First-principles data

ferroelectric orthorhombic hafnia, N dopant on an O site adjacent to an O vacancy, lowest-energy state along the hop path
functional: PBEsol
remark: a rival form or path lies close; not checked against measurements
relaxation volume for q = -1, E_F at the VBM: 0.3 Å3
relaxation volume for q = -1, E_F at the CBM: -1.5 Å3

clean Ru(0001), reaction MeSH → CH3S* + H* (MeSH = methanethiol), 1.01 nm² supercell, gas pressure 10 Pa
functional: transition-state theory on rev-vdW-DF2//r2SCAN+rVV10
remark: this method missed its lab check on sticking probabilities; with estimated vibrations
log10[k(250 °C)/s⁻¹] for the adsorbed precursor state reacting: 11.2

polar orthorhombic (Pca21) ZrO2 with Gd on 6.25% of the cation sites and compensating vacancies on 1.56% of the O sites, clamped to the polar phase's (001) plane at 0% biaxial strain, in its own lowest orientation, one quasi-random Zr30Gd2O63 cell
functional: LDA
remark: not checked against measurements
shortest pseudocubic lattice parameter: 5.043 Å
b_pc (a_pc ≤ b_pc ≤ c_pc): 5.074 Å
maximum pseudocubic lattice parameter: 5.216 Å

Al bearing 2 CH3CH(CH2)CH3 ligands, adsorbed on the mixed Al–Co-terminated (110) facet of CoAl
functional: r2SCAN+rVV10//rev-vdW-DF2
remark: the same calculation in rev-vdW-DF2 missed its lab check; the slab's lower magnetic state isn't used
formation energy referenced to solid Al and gas-phase CH4 and H2: 3.59 eV

the gas-phase dissociation TiF4⁻ → TiF3⁻ + F
functional: ωB97M-V//ωB97X-D3(BJ)
remark: not checked against measurements
reaction energy for dissociation at 0 K: 6.26 eV

O vacancy in amorphous In–Zn–O with a cation ratio In:Zn of 5:1, 174-atom cell, configuration 2
functional: HISS + transition-state theory with r2SCAN prefactors
remark: a learned potential made the glass; not checked against measurements
log₁₀ D_eff (cm² s⁻¹) at 100 °C, accounting for trapping in charge state 0, with the Fermi level at the conduction-band minimum: -14.3
log₁₀ D_eff (cm² s⁻¹) at 200 °C, accounting for trapping in charge state 0, with the Fermi level at the conduction-band minimum: -11.8
log₁₀ D_eff (cm² s⁻¹) at 300 °C, accounting for trapping in charge state 0, with the Fermi level at the conduction-band minimum: -10.1
log₁₀ D_eff (cm² s⁻¹) at 400 °C, accounting for trapping in charge state 0, with the Fermi level at the conduction-band minimum: -9.0

free-standing monolayer MoS2 (2H) under 2% biaxial tension
functional: dielectric-dependent range-separated hybrid r2SCAN
remark: such values missed their lab check
valence band maximum vs. vacuum: -6.51 eV

zinc-blende gallium arsenide, interstitial Mg atom, N_defect = 1e20 cm^-3, charge state +2, free-carrier scattering omitted
functional: PBEsol (partly with r2SCAN force constants) + T-matrix and Boltzmann transport
remark: the same calculation in r2SCAN missed its lab check on dopants that give free carriers; the defect's scattering is probably a little low
avg. phonon-defect relaxation rate 1/τ_def (f = 0.5 THz): 0.0092 ns⁻¹
avg. phonon-defect relaxation rate 1/τ_def (f = 1 THz): 0.24 ns⁻¹
avg. phonon-defect relaxation rate 1/τ_def (f = 1.5 THz): 4.0 ns⁻¹
avg. phonon-defect relaxation rate 1/τ_def (f = 2 THz): 35 ns⁻¹
avg. phonon-defect relaxation rate 1/τ_def (f = 3 THz): 70 ns⁻¹
avg. phonon-defect relaxation rate 1/τ_def (f = 4 THz): 130 ns⁻¹